First-principles data

When a Cᵢ center in monoclinic hafnium oxide [P2₁/c] (charge -1, spin 1/2, about C1 symmetry, nucleus: Hf with 7 O at 2.04 to 2.28 Å and 1 C at 2.51 Å, 2.51 Å from the atom with the most spin) is calculated with DD-PBE0 on HSE06 geometries (remark: this charge is never the stable one), the integrated spin magnetization in the atom's Voronoi volume is 0.072 electrons.
When the (211) face of RhAl (rhodium aluminide) [Pm3̄m] is calculated with optB88-vdW//rev-vdW-DF2 (remark: not checked against measurements), the surface formation energy is 2.1 J/m².
When the reaction SiBr2I* → SiBr2* + I* on Si-terminated ZrSi2(021) (axes c < a < b) is calculated with harmonic transition-state theory on rev-vdW-DF2 (remark: this method missed its lab check on barriers), the log10 k_f(200 °C) in s⁻¹ is 12.1, the log10 k_f(300 °C) in s⁻¹ is 12.1, the log10 k_f(400 °C) in s⁻¹ is 12.1 and the log10 of the reverse rate coefficient in s⁻¹ per surface site at 300 °C, for unit coverages of the reacting species is 4.5.
We ran HSE06 ΔSCF on r²SCAN geometries on the O atom (of those within 4 Å) whose 1s level changes most at an O vacancy holding one H (charge +1) in amorphous InGaZnO4 (cooled at 270 K/ps) (remark: not checked against measurements; a learned potential made the glass; without the cell's charged background, about 0.2 eV higher per unit of positive charge; some sites include a lasting rearrangement of the glass) and found that its mean shift in O 1s core-electron binding energy (ΔCEBE) across 24 sites, measured from the oxygen average in the defect-free film is 0.13 eV, its lowest O 1s core-level shift among 24 sites, relative to the mean O 1s binding energy of the defect-free film is -0.79 eV, its maximum ΔE_B(O 1s) over 24 sites, referenced to the mean for O in the defect-free film is 0.76 eV, its ΔBE(O 1s) vs. the defect-free film's O mean, avg. of the 3 sites bonded to 1 Ga + 2 Zn is -0.32 eV, its ΔBE(O 1s) vs. the defect-free film's O mean, avg. of the 3 sites bonded to 2 In + 1 Ga is 0.37 eV and its O 1s core-level shift (CLS) averaged over the 3 sites with 2 In, 1 Ga and 1 Zn as bonded neighbours, referenced to the mean O binding energy in the defect-free film is 0.28 eV.
We ran RPBE on substitutional As on Si sites at the Σ11 (113)[11̄0] symmetric tilt grain boundary of fluorite-type CoSi₂ (solute coverage of one atom per 0.94 nm²) (remark: not checked against measurements) and found that its minimum segregation energy over all sites, relative to a substitutional site in bulk CoSi₂ (negative if bound) is -0.21 eV.
When the reaction AlH(iPr-amd)* → Al(iPr-amd)* + H* on Al/Co-terminated CoAl(110) (iPr-amd: N,N'-diisopropylacetamidinate) is calculated with harmonic transition-state theory on rev-vdW-DF2 (remark: this method missed its lab check on barriers; the program warned about an electronic state), the log10 k_f(200 °C) in s⁻¹ is 13.0, the log10 k_f(300 °C) in s⁻¹ is 13.1, the log10 k_f(400 °C) in s⁻¹ is 13.1 and the log10 of the reverse rate coefficient in s⁻¹ per surface site at 300 °C, for unit coverages of the reacting species is 12.3.
We ran ωB97M-V/SMD//B3LYP-D4 on the aqueous oxidation of the Si-Si bond of Si(SiH3)F2-SiH3 (a cluster model of silicon) by H2O2 with F⁻ (3 further explicit waters, etchant at 1 mol/L, its parts already together, multistep oxidation) (remark: this method missed its lab check) and found that its gas-phase electronic energy component of the Gibbs free energy of activation at 25 °C is 78.1 kJ/mol, its solvation contribution to the Gibbs free energy of activation (implicit solvent, 25 °C) is -14.3 kJ/mol, its zero-point correction to the Gibbs free energy barrier at 25 °C is -11.7 kJ/mol, its thermal enthalpy contribution to the Gibbs free energy of activation at 25 °C is -2.2 kJ/mol and its entropic component of the activation free energy (−TΔS, 25 °C) is 4.5 kJ/mol.
We ran B2GP-PLYP-D3(BJ)//ωB97X-D3(BJ) on the gas-phase dissociative ionization e⁻ + RuCp(CO)2 → Ru(CO)2⁺ + Cp + 2 e⁻ (remark: not checked against measurements) and found that its thermochemical reaction threshold ΔE(0 K) is 11.98 eV.
When gaseous AlH(NMe2) (name: (dimethylamido)hydridoaluminium) is calculated with ωB97M-V without VV10//ωB97X-D3(BJ) (remark: not checked against measurements), the electronic contribution to the mean static polarizability is 11.1 Å³.
We ran ωB97M-V//ωB97X-D3(BJ) on gaseous WF5(NH2) (name: amidopentafluorotungsten) and found that its E(cation, optimized) − E(cation, neutral geometry) is -1.24 eV and its energy of the optimised anion relative to the vertically formed anion is -0.48 eV.
We ran LAK on CaZn₅ [P6/mmm] (remark: not checked against measurements) and found that its ballistic-limit conductance per cross-sectional area, current crossing the (0001) plane is 0.552 ×10¹⁵ S/m², its ballistic-limit conductance per cross-sectional area, current crossing the (101̄0) plane is 0.557 ×10¹⁵ S/m², its ballistic-limit conductance per cross-sectional area, current crossing the (112̄0) plane is 0.586 ×10¹⁵ S/m², its ballistic-limit conductance per cross-sectional area, current crossing the (101̄1) plane is 0.645 ×10¹⁵ S/m² and its ⟨G/A⟩ in the ballistic limit, averaged over all plane normals is 0.617 ×10¹⁵ S/m².
When CH₃N(CH)CH₃ adsorbed on the Ir(111) surface is calculated with rev-vdW-DF2, the adsorbate net charge from Bader charge analysis is -0.10 e, the adsorption-induced work function shift Δφ for a surface area of 1.03 nm² per adsorbate is -1.16 eV and the highest unscaled harmonic adsorbate frequency ω_max is 3035 cm-1.
When NH₂NH(ads) on O-precovered Ru(0001) with an O areal density of 5.9 × 10^14 cm⁻² (slab area 1.02 × 10⁻¹⁴ cm² per cell) is calculated with RPBE//rev-vdW-DF2 (remark: the same calculation in rev-vdW-DF2 missed its lab check on clean surfaces), the formation energy relative to NH₃(g) and H₂(g) is 1.25 eV and the change in E_ads with respect to the pristine surface (positive = less strongly bound) is 0.16 eV.
We ran a collision-limit estimate on r²SCAN-D4//PBE0-D3(BJ) with Lindemann falloff on the gas-phase reaction Al(CH3O)Cl2 → AlCl2 + CH3O (remark: not checked against measurements) and found that its log10 of the upper-bound first-order rate constant (s⁻¹) at 300 °C under 100 Pa of N₂ is -21.6.
When MoOF4 adsorbed on clean C54-TiSi₂(001) surface (1.57 nm² supercell, gas pressure 10 Pa) is calculated with transition-state theory on r²SCAN+rVV10 (remark: not checked against measurements; a lower, reacted state exists; the slab has a lower form), the log10 θ_eq of the intact molecule at 250 °C, neglecting reactions is 0.0.
When a vacancy of As next to a vacancy of Ga in zinc-blende GaAs [F-43m] (charge -1, spin 1/2, about Cs symmetry, nucleus: As with 4 Ga at 2.45 to 2.47 Å, 2.47 Å from the atom with the most spin) is calculated with r²SCAN on HSE06 geometries (remark: this charge is never the stable one), the quadrupole coupling constant e²qQ/h of ⁷⁵As is -17.4 MHz and the integrated spin magnetization in the atom's Voronoi volume is 0.054 electrons.